Simulation summary

HSE06 predicts that MnZrF₆·5H₂O [C2] has a calculated minimum vertical gap between the valence and conduction bands of 5.73 eV.
HSE06 predicts that Cs2HgH2Br6 [C2/m] has a calculated minimum vertical gap between the valence and conduction bands of 2.75 eV, a calculated band gap in the presence of spin-orbit coupling of 2.61 eV and a calculated smallest same-k valence-to-conduction gap with SOC of 2.72 eV.
GW (G0W0 from r2SCAN) gives InSiTe [R3̄m] a calculated minimum vertical gap between the valence and conduction bands of 1.24 eV, a quasiparticle residue at the top of the valence band of 0.77, a QP renormalization factor Z_CBM of 0.76, a calculated band gap in the presence of spin-orbit coupling of 1.12 eV and a calculated smallest same-k valence-to-conduction gap with SOC of 1.12 eV.
HSE06 gives Cs2FeF5 [P4/mmm] a calculated minimum vertical gap between the valence and conduction bands of 4.92 eV.
HSE06 predicts that Cs2Hg3I8 [Cm] has a calculated minimum vertical gap between the valence and conduction bands of 2.61 eV, a calculated band gap in the presence of spin-orbit coupling of 2.31 eV and a calculated smallest same-k valence-to-conduction gap with SOC of 2.31 eV.
HSE06 gives C₂₀H₂₀N₄O₆S₂ [P1̄] a calculated minimum vertical gap between the valence and conduction bands of 3.88 eV and a calculated band gap in the presence of spin-orbit coupling of 3.84 eV.
r2SCAN+U gives MnZnF₄ [Cc] a calculated minimum vertical gap between the valence and conduction bands of 3.60 eV.
r2SCAN gives Cu₃YTe₃ [R3̄] a calculated minimum vertical gap between the valence and conduction bands of 1.28 eV and a calculated band gap in the presence of spin-orbit coupling of 0.68 eV. Experiment gives Cu3YTe3 (trigonal, P-3) a band gap of 0.72 eV (thermal gap from conductivity).
r2SCAN predicts that PbLiCsF₆ [P312] has a calculated minimum vertical gap between the valence and conduction bands of 4.46 eV and a calculated band gap in the presence of spin-orbit coupling of 4.35 eV.
HSE06 predicts that C30H24N4 [P-1] has a calculated minimum vertical gap between the valence and conduction bands of 2.82 eV and a calculated band gap in the presence of spin-orbit coupling of 2.82 eV.
r2SCAN predicts that PaSrNaO₄ [Imma] has a calculated minimum vertical gap between the valence and conduction bands of 3.73 eV and a calculated band gap in the presence of spin-orbit coupling of 3.44 eV.
r2SCAN+rVV10 gives HgCs₆Br₅ [C2/m] a calculated minimum vertical gap between the valence and conduction bands of 0.35 eV and a calculated band gap in the presence of spin-orbit coupling of 0.39 eV.
r2SCAN+rVV10 predicts that HfCl₂ (hafnium dichloride) [P2₁/m] has a calculated minimum vertical gap between the valence and conduction bands of 0.88 eV and a calculated band gap in the presence of spin-orbit coupling of 0.88 eV.
HSE06 gives PdBrF [R3̄m] a calculated minimum vertical gap between the valence and conduction bands of 2.24 eV and a calculated band gap in the presence of spin-orbit coupling of 2.11 eV.
HSE06 gives HfPtLi₄O₆ [C2] a calculated minimum vertical gap between the valence and conduction bands of 4.20 eV, a calculated band gap in the presence of spin-orbit coupling of 4.07 eV and a calculated smallest same-k valence-to-conduction gap with SOC of 4.15 eV.
HSE06 gives Ta₂TiO₆ [C2/m] a calculated minimum vertical gap between the valence and conduction bands of 0.76 eV and a calculated band gap in the presence of spin-orbit coupling of 0.69 eV.
HSE06 predicts that La₂Te₄O₁₁ [C2/c] has a calculated minimum vertical gap between the valence and conduction bands of 4.87 eV, a calculated band gap in the presence of spin-orbit coupling of 4.67 eV and a calculated smallest same-k valence-to-conduction gap with SOC of 4.84 eV.
HSE06 gives MgSi₂B₁₂ [Pnma] a calculated minimum vertical gap between the valence and conduction bands of 2.73 eV and a calculated band gap in the presence of spin-orbit coupling of 2.64 eV.
HSE06 gives SrGeAs₂ [C2/c] a calculated minimum vertical gap between the valence and conduction bands of 1.13 eV and a calculated band gap in the presence of spin-orbit coupling of 1.05 eV.
HSE06 gives TiSbO₃Cl [C2/m] a calculated minimum vertical gap between the valence and conduction bands of 3.03 eV, a calculated band gap in the presence of spin-orbit coupling of 2.73 eV and a calculated smallest same-k valence-to-conduction gap with SOC of 3.00 eV.
HSE06 gives BiPrCs₂S₄ [P2/m] (remark: 4f levels left out) a calculated minimum vertical gap between the valence and conduction bands of 2.93 eV.
HSE06 predicts that BiAc₂K₃Se₆ [C2/m] has a calculated minimum vertical gap between the valence and conduction bands of 3.63 eV, a calculated band gap in the presence of spin-orbit coupling of 2.76 eV and a calculated smallest same-k valence-to-conduction gap with SOC of 2.81 eV.
HSE06 gives Cs2RbMn3Cl9 [R-3m] a calculated minimum vertical gap between the valence and conduction bands of 5.38 eV.
HSE06 predicts that C₇H₃NO₆U [P2₁2₁2₁] has a calculated minimum vertical gap between the valence and conduction bands of 4.69 eV, a calculated band gap in the presence of spin-orbit coupling of 4.44 eV and a calculated smallest same-k valence-to-conduction gap with SOC of 4.45 eV.
r2SCAN+U predicts that PuCoF₅ [C2/c] has a calculated minimum vertical gap between the valence and conduction bands of 1.21 eV and a calculated band gap in the presence of spin-orbit coupling of 1.02 eV.
HSE06 gives CaNa₁₀Si₁₂ [I4̄3m] a calculated minimum vertical gap between the valence and conduction bands of 1.49 eV and a calculated band gap in the presence of spin-orbit coupling of 1.37 eV.
HSE06 predicts that Bi₃LiO₄Br₂ [Amm2] has a calculated minimum vertical gap between the valence and conduction bands of 4.00 eV, a calculated band gap in the presence of spin-orbit coupling of 2.81 eV and a calculated smallest same-k valence-to-conduction gap with SOC of 3.41 eV.
r2SCAN gives Au₂S (gold(I) sulfide) [Pn3̄m] a calculated minimum vertical gap between the valence and conduction bands of 2.43 eV and a calculated band gap in the presence of spin-orbit coupling of 2.00 eV.
HSE06 gives CuGeF₅ [Immm] a calculated minimum vertical gap between the valence and conduction bands of 1.56 eV, a calculated band gap in the presence of spin-orbit coupling of 1.51 eV and a calculated smallest same-k valence-to-conduction gap with SOC of 1.53 eV.
HSE06 gives C₁₂H₁₅N₇O₂ [P2₁/m] a calculated minimum vertical gap between the valence and conduction bands of 4.16 eV and a calculated band gap in the presence of spin-orbit coupling of 4.08 eV.
HSE06 gives ScNa₂SbS₄ [Imma] a calculated minimum vertical gap between the valence and conduction bands of 2.30 eV, a calculated band gap in the presence of spin-orbit coupling of 1.88 eV and a calculated smallest same-k valence-to-conduction gap with SOC of 2.29 eV.
HSE06 predicts that KSb₄F₁₃ [I4̄] has a calculated minimum vertical gap between the valence and conduction bands of 6.34 eV, a calculated band gap in the presence of spin-orbit coupling of 6.07 eV and a calculated smallest same-k valence-to-conduction gap with SOC of 6.28 eV.